Formula; Case; Theory; Remark; Result
amorphous SiO2 surface model (OH coverage = 4.1 nm⁻²); "band of the O-H stretch of hydrogen-bonded OH bonded to Si (the 2nd highest in wavenumber of 3 such; one mode per cell) at the reacting site before the step O-H* + (O)2Hf(NEtMe)2* → (O)3Hf(NEtMe)* + HNEtMe (earlier: Hf(NEtMe)4 binds at O-H and loses NEtMe as HNEtMe, then the grafted group loses NEtMe as HNEtMe to another O-H), simulation cell of 1.5 nm²"; DFT (PBEsol); "not checked against measurements; one small patch, and a learned potential made the glass"; surface-normal component of the infrared intensity per cell 24 km/mol
amorphous gallium-zinc oxide (1:2 Ga:Zn); O atom (neighbours Ga at 1.80 Å (which has 4 O), Ga at 1.84 Å (5 O), Zn at 2.01 Å (4 O)), quenched sample no. 4, free of defects, convolved with a 1 eV broadening function, energies calibrated on the observed peak of ZnO; r²SCAN with half a core hole; "such values missed their lab check; a learned potential made the glass"; "O K-edge onset energy (σ = 0.25 Mb) 532.73 eV; center of gravity of the O K-edge absorption from 528 to 548 eV 539.52 eV; energy of the 1st of 5 peaks in the oxygen K-edge X-ray absorption spectrum 535.4 eV; position of the 2nd of 5 oxygen K-edge absorption peaks 536.9 eV; energy of the 3rd of 5 absorption maxima at the oxygen K edge 538.8 eV; photon energy of the 4th of 5 absorption maxima at the oxygen K edge 541.7 eV"